First-principles data

Crystal & Case & Functional & Remark & Thermochemical threshold Eth(0 K) [eV] \\
\hline
fragmentation of gaseous B(NH2)3 into B(NH2)2 and NH2⁻ upon electron capture & - & B2GP-PLYP-D3(BJ)//ωB97X-D3(BJ) & not checked against measurements & 4.64 \\
gas-phase dissociative ionization e⁻ + AsCl2(NEt2) → AsCl2⁺ + NEt2 + 2 e⁻ & - & PBE0-D3(BJ)//ωB97X-D3(BJ) & not checked against measurements & 11.10 \\
gas-phase dissociative electron attachment e⁻ + InH2Ph → InHPh + H⁻ & - & PBE0-D3(BJ)//ωB97X-D3(BJ) & not checked against measurements & 2.34 \\
gas-phase dissociative ionization e⁻ + Hnacnac → CH3NHC(CH2)CHC(CH3)NCH3 + H⁺ + 2 e⁻ & parent molecule: N,N'-dimethyl-2,4-pentanediimine (enamine) & B2GP-PLYP-D3(BJ)//ωB97X-D3(BJ) & this method's mean absolute error is over its lab check's limit; spin-contaminated & 17.33 \\
gas-phase dissociative ionization e⁻ + tBuCOOH → tBu + HOCO⁺ + 2 e⁻ & parent molecule: pivalic acid & r2SCAN-D4//ωB97X-D3(BJ) & - & 11.58 \\
dissociative attachment of an electron to an isolated BCl3(py) molecule to give BCl2(py) and an atomic chlorine anion & py: pyridine & r2SCAN-D4//ωB97X-D3(BJ) & not checked against measurements & -0.05 \\
gas-phase dissociative ionization e⁻ + Mo(NtBu)2(OH) → Mo(NtBu)(OH)⁺ + NtBu + 2 e⁻ & - & PBE0-D3(BJ)//ωB97X-D3(BJ) & not checked against measurements & 11.28 \\
gas-phase dissociative ionization e⁻ + IrCp(chd) → IrCp + chd⁺ + 2 e⁻ & chd: 1,3-cyclohexadiene & ωB97M-V//ωB97X-D3(BJ) & not checked against measurements & 12.68 \\